According to r²SCAN, the (011) face of orthorhombic TaW2Mo (space group Immm) (terminated by half a layer of Mo, with W beneath) has a shift of the outer Mo atoms toward the vacuum, relative to the slab midplane of -0.19 Å. According to r²SCAN, the (100) surface of alpha-cristobalite GeO2 (space group P41212) (ending in GeO over O) has a shift of the outer Ge atoms toward the vacuum, relative to the slab midplane of -1.03 Å and a shift of the outer O atoms toward the vacuum, relative to the slab midplane of -1.55 Å. At the r2SCAN+rVV10 level, the (0001) face of rhombohedral Ba3Al3P5 (space group R-3c) (terminated by 3 Ba, with 3 P beneath) shows a shift of the outer Ba atoms toward the vacuum, relative to the slab midplane of -0.37 Å. According to r²SCAN, the (110) face of orthorhombic Li2In (space group Cmcm) (Li-terminated, with Li and In beneath) has a shift of the outer Li atoms toward the vacuum, relative to the slab midplane of -0.22 Å. According to r²SCAN, the (110) surface of NbH (space group Cccm) (ending in half a plane of NbH2 over Nb) has a shift of the outer Nb atoms toward the vacuum, relative to the slab midplane of -0.32 Å and a shift of the outer H atoms toward the vacuum, relative to the slab midplane of 0.16 Å. According to r²SCAN, the (011) face of orthorhombic Sr2Pt2Cd (space group Immm) (terminated by half a layer of Cd, with Pt beneath) has a shift of the outer Cd atoms toward the vacuum, relative to the slab midplane of -0.09 Å. At the r²SCAN level, the (101) face of tetragonal SrIr2As2 (space group I4/mmm) (As-terminated, with Ir beneath) shows a shift of the outer As atoms toward the vacuum, relative to the slab midplane of 0.10 Å. At the r²SCAN level, the (100) surface of CaTiSiO5 (space group C2/c) (ending in O over O and CaTiSiO) shows a shift of the outer O atoms toward the vacuum, relative to the slab midplane of -0.16 Å. According to r2SCAN+U, the (10-11) face of rhombohedral CuFeO3 (space group R-3) (O-terminated, with Cu, O and Fe beneath) has a shift of the outer O atoms toward the vacuum, relative to the slab midplane of -0.24 Å. At the r²SCAN level, the (112) surface of scheelite-type ScVO4 (space group I41/a) (ending in O over 2 O) shows a shift of the outer O atoms toward the vacuum, relative to the slab midplane of -0.07 Å. At the r2SCAN+U level, the (100) face of monoclinic Sr2Ti6O13 (space group C2/m) (terminated by half a layer of O, with Sr beneath) shows a shift of the outer O atoms toward the vacuum, relative to the slab midplane of -0.15 Å. At the r²SCAN level, the (100) face of orthorhombic Hf2AlGe3 (space group Amm2) (terminated by half a layer of HfGe2, with HfAlGe beneath) shows a shift of the outer Hf atoms toward the vacuum, relative to the slab midplane of -0.12 Å. At the r²SCAN level, the (0001) face of hexagonal BaIr2In9 (space group P6/mmm) (terminated by half a layer of In, with BaIr2In3 beneath) shows a shift of the outer In atoms toward the vacuum, relative to the slab midplane of -0.49 Å. According to r²SCAN, the (101) face of tetragonal Sc4GeTe3 (space group I4/mmm) (terminated by half a layer of ScTe, with Te beneath) has a shift of the outer Sc atoms toward the vacuum, relative to the slab midplane of -0.50 Å and a shift of the outer Te atoms toward the vacuum, relative to the slab midplane of 0.16 Å. According to r²SCAN, the (010) face of monoclinic Cu2GeS3 (terminated by half a layer of Cu2S2, with CuGeS2 beneath) has a shift of the outer S atoms toward the vacuum, relative to the slab midplane of 0.29 Å and a shift of the outer Cu atoms toward the vacuum, relative to the slab midplane of -0.58 Å. At the r2SCAN+rVV10 level, the (011) surface of BiPS4 (space group Ibca) (ending in 2 S over BiS3) shows a shift of the outer S atoms toward the vacuum, relative to the slab midplane of 0.12 Å.